Calculated properties

Task: estimate the r²SCAN result for MnCoIr6 [P4/mmm].
Answer: site moments (Mn) -3.37 μB and site moments (Co) 2.11 μB

Task: estimate the r2SCAN+U shifted to the HSE06 gap result for CeAl2PuO6 [C2].
Answer: refractive index at 589 nm (at 18° from b) 2.12, refractive index at 589 nm (at 18° from c) 2.12 and refractive index at 589 nm (nearly perpendicular to the bc plane) 2.18